Computed values

## Pt5Ge (No. 12)
MACE-MPA-0 (machine-learned potential) results
atomic volume: 15.7 Å^3/atom

## Ga3P2As (P3m1), -3% biaxial strain in the (0001) plane
GFN1-xTB (tight binding) results
atomic volume: 22.0 Å^3/atom

## monoclinic SiAs, under an applied pressure of 3 GPa
r2SCAN+D3(BJ)+SOC results
atomic volume: 20.8 Å^3/atom

## MgTiPd2 (No. 71)
DFT (r2SCAN) results
atomic volume: 15.6 Å^3/atom

## SnBi4S7 (No. 164), +2.4% axial strain in the [11-20] direction
rVV10 results
atomic volume: 26.8 Å^3/atom

## Cs2PdTe2 (No. 71)
r2SCAN+D3(BJ)-ATM results
atomic volume: 38.2 Å^3/atom

## CuAg8 (No. 139)
hybrid DFT (HSE06) results
atomic volume: 17.1 Å^3/atom

## In5N3As2 (No. 5)
DFT (PBEsol) results
atomic volume: 19.6 Å^3/atom

## MnInGaTe4 (No. 82)
DFT (r2SCAN) results
remark: not the ground state
atomic volume: 33.4 Å^3/atom

## Ru2B (No. 58)
hybrid DFT (HSE06) results
atomic volume: 11.5 Å^3/atom

## Ti2AlN (No. 166)
DFT (r2SCAN) results
atomic volume: 13.2 Å^3/atom

## MgTaAu2 (Pmmm)
DFT-LDA results
atomic volume: 16.7 Å^3/atom

## TiNiSi4 (No. 166), +0.75% axial strain in the [11-20] direction
PET-OMat-S (machine-learned potential) results
atomic volume: 14.9 Å^3/atom

## Sr2YAgSe4 (No. 10), under an applied pressure of 4 GPa
vdW-DF-cx results
atomic volume: 25.2 Å^3/atom

## ScPt2Zn2Ga2 (No. 166)
DFT (PBEsol) results
atomic volume: 16.0 Å^3/atom

## Cu2ZrP2 (No. 164)
DFT-LDA results
atomic volume: 14.7 Å^3/atom